First-principles data

Ta at the Σ11 (113)[1-10] symmetric tilt grain boundary of fcc Cu (one Cu atom replaced by solute per 0.85 nm² of GB, 1.2 Å from the boundary plane) was studied in DFT-r2SCAN (remark: this method missed its lab check), where its segregation energy from a substitutional site in bulk Cu (negative if bound) equals -0.10 eV.